Calculated properties

wurtzite-type Al₀.₆₇Sc₀.₃₃N(0001) capacitor with Ti-terminated TiN(111) electrodes at zero bias, 8 cation planes thick, ordered alloy with zigzag chains of the rarer cation, rock-salt TiN strained to fit the film, abrupt single-domain model, with 1/3 N removed for each outermost cation at its top interface, at the bottom electrode by PBEsol with a finer k-mesh on r2SCAN+rVV10 geometries (remark: the same calculation in r2SCAN+rVV10 missed its lab check; the electrode is strained by up to 5.6%; a band edge may be pinned at the Fermi level; includes any change in the interface's bonding) => change in the electron barrier on polarization switching (pointing away from the electrode minus toward it) -1.09 eV
H/Ge(100)-(2×1) at one H per dimer atom, reaction GeCl4 → GeCl3* + Cl*, surface cell area 1.28 nm² by optB88-vdW//r2SCAN+rVV10 (remark: r2SCAN+rVV10 missed its lab check on barriers; from a constrained structure, not a true saddle) => activation barrier (from the adsorbed state) 0.81 eV, transition-state energy (relative to the separated reactants) 0.35 eV
AlN(0001), with NH2 on three in four of the top Al atoms and NH3 on the rest, reaction N-H* + MoO2Br2 → N-MoOBr2(OH)*, 1.00 nm² cell by optB88-vdW//r2SCAN+rVV10 (remark: r2SCAN+rVV10 missed its lab check on barriers; a lower path may exist; a proton moves first, over the path's highest saddle; the polar slab has an unscreened field) => transition-state energy of a proton's move on adsorption (relative to the separated reactants) -0.02 eV
binding of C₆H₄O₂²⁻ to [In(H₂O)₆]³⁺ in water to give [In(C₆H₄O₂)(H₂O)₄]⁺ and 2 H₂O, ligand, in any protonation state: catecholate by r2SCAN-D4/SMD//B3LYP-D4 with no outer waters (remark: the same calculation in ωB97M-V/SMD missed its lab check; the method's mean absolute error on like measurements is 8.8 log units) => log10 of the binding constant at 25 °C 38.2
amorphous phase of InGaZnO₄ (270 K/ps quench), O atom (neighbours Zn at 1.86 Å (which has 3 O), Ga at 1.88 Å (3 O), Zn at 1.93 Å (4 O); 2.49 Å from the defect) at an O vacancy (charge +1; the missing O was bonded to 1 Ga and 2 Zn; nearest metals Ga at 1.6 Å, Zn at 2.0 Å, Zn at 2.4 Å, Ga at 2.7 Å and Ga at 2.7 Å) by HSE06 on r2SCAN geometries (remark: a learned potential made the glass; this form is never the stable one in HSE06) => net s spin on the atom (in its PAW sphere) 0.009 electrons, net p spin on the atom (in its PAW sphere) 0.061 electrons
gas-phase reaction SnH3 → SnH2 + H by CCSD(T)//PBE0-D3(BJ) => bond dissociation enthalpy at 298 K 199.2 kJ/mol
anatase-phase TiO₂ with 2 Gd substituted for Ti and 1 O atom removed in a cell of 16 formula units, relaxed to zero stress, lowest-energy configuration sampled by HSE06 on r2SCAN+rVV10 geometries (remark: the same calculation in r2SCAN+rVV10 missed its lab check; the rutile cell is partly reconstructed; the rutile cell can't hold a distortion that may lower it; the anatase cell is probably only metastable; these methods wrongly put other TiO2 phases below rutile) => energy relative to the rutile phase -85.8 meV per formula unit
SiHN(CH3)2 adsorbed on Si-terminated TiSi(210) (axes b < c < a) by rev-vdW-DF2 => shortest bond from adsorbate N to surface Ti 2.22 Å, shortest bond from adsorbate Si to surface Si 2.43 Å, shortest bond from adsorbate Si to surface Ti 2.53 Å, C-N bond length within the adsorbate 1.48 Å, N-Si bond length within the adsorbate 1.86 Å, Si-H bond length within the adsorbate 1.51 Å
reaction Pt(acac)2* → Pt(acac)* + acac* on Si-terminated PtSi(011) (axes b < a < c), acac: acetylacetonate by harmonic transition-state theory on r2SCAN+rVV10//rev-vdW-DF2 (remark: the same calculation in rev-vdW-DF2 missed its lab check on barriers; DFT didn't follow the whole path) => log10 of the forward rate constant in s⁻¹ (200 °C) 9.8, log10 of the forward rate constant in s⁻¹ (300 °C) 10.1, log10 of the forward rate constant in s⁻¹ (400 °C) 10.3, log10 of the backward rate constant in s⁻¹ (300 °C, per site at unit coverages) -21.2, log10 of the reaction probability per collision from the gas (300 °C) 0.0
(101) surface of non-polar orthorhombic (Pbcn) HfO2, with water at a chemical potential of -1.0 eV from a free molecule's energy at 0 K, lowest termination found by r2SCAN+rVV10 (remark: this method missed its lab check) => surface energy 1.11 J/m²
densified glassy SiO₂, one NH3 molecule, site of lowest insertion energy in one supercell, nearest atom of the unperturbed glass 2.07 Å from its center, tightest contact H–O 1.91 Å, thermal motion neglected by r2SCAN+rVV10 (remark: the glass is a bond-switching model) => Bader charge of the molecule 0.05 e, longest bond length in the molecule 1.032 Å, largest displacement of an atom of the glass 0.60 Å, strain energy of the glass 1.78 eV
a-Si₃N₄ with an areal density of 4.3 per nm² for NH₂ and 4.3 per nm² for NH, reaction N-H* + Ru(EtCp)2 → N-Ru(EtCp)* + EtCpH (Ru(EtCp)2 = bis(ethylcyclopentadienyl)ruthenium) at a full inhibitor layer of butyltrihydroxysilane (bound by Si(nBu)(OH)3 + NH2* → SiC4H11O3* + NH3; 3.4 per nm²), 1.16 nm² periodic slab, gas held at 10 Pa by transition-state theory on rev-vdW-DF2//r2SCAN+rVV10 (remark: not checked against measurements; from a constrained structure, not a true saddle; its edge-sharing tetrahedra may be unusually reactive; one patch of a glass that a learned potential made; the final products' energy is unknown; the slab has a lower form; with estimated vibrations) => log10 of the net rate per site in s⁻¹, ignoring competing reactions (150 °C) -69.2, log10 of the net rate per site in s⁻¹, ignoring competing reactions (250 °C) -56.3, log10 of the net rate per site in s⁻¹, ignoring competing reactions (350 °C) -47.4
IrSi (space group Pnma), randomly placed Si vacancies, 3.0 per 100 lattice sites, or 6% of the Si sites by PBEsol (remark: a cell changed shape, which a film might not allow) => density 13.3 g/cm³, volume change from the perfect crystal with as many sites (uncertain by 0.5 points or more) -3.2 %
pre-reaction complex in the gas-phase reaction of WCl₅ with Si(OOH)(OSiH₃)₃ to give W(OOSi(OSiH₃)₃)Cl₄ and HCl, doublet; second reactant: a molecular model of a hydroperoxide; surface modeled: silica by ωB97M-V//ωB97X-D3(BJ) (remark: not checked against measurements; strong spin-orbit coupling is left out) => enthalpy at 298 K relative to the separated reactants -84.4 kJ/mol
the reaction Al(CH3CH(CH2)CH3)3* → Al(CH3CH(CH2)CH3)2* + CH3CH(CH2)CH3* on Al/Ni-terminated NiAl(110) precovered with 3.0 (Cp) per nm², 1.64 nm² cell by optB88-vdW//rev-vdW-DF2 (remark: the same calculation in rev-vdW-DF2 missed its lab check on clean surfaces' barriers; the barrier may be too high, as the path starts above the reactants' lowest state; the saddle has no imaginary mode on a rigid slab; it binds differently on the clean surface) => energy of the transition state less that on the clean surface, both relative to the gas 1.52 eV
polar Pca2₁ phase of HfO₂ with 6.25 cat.% Ti, (001) film, -2% biaxial strain, one Hf₃₀Ti₂O₆₄ SQS by r2SCAN+rVV10 => effective coordination number of Ti 6.4, mean bond length of Ti 2.021 Å, effective coordination number of Hf 6.8, mean bond length of Hf 2.113 Å, effective coordination number of O 3.4, mean bond length of O 2.104 Å